DFT results

Compound, Case, Functional, Remark, Activation energy E_a referenced to the adsorbed state [eV], E_TS relative to the separated reactants [eV]
"dried amorphous SiO2 with 1.4 × 10¹⁴ free OH/cm² and strained, exposed surface Si", "reaction O-H* + SiHCl3 → O-SiHCl2* + HCl, surface cell area 1.45 nm²", HSE06-D3(BJ)//r2SCAN+rVV10, r2SCAN+rVV10 missed its lab check on barriers; a higher saddle may lie on the way; one patch of a glass that a learned potential made; the slab has a lower form, 0.94, 0.22